| formula | space group | functional | density of electronic states g(E) within roughly 0.4 eV on either side of the Fermi level [states/eV per atom] |
|---|---|---|---|
| monoclinic Sr5Ga2 | C2/c, no. 15 | optB88-vdW | 1.068 |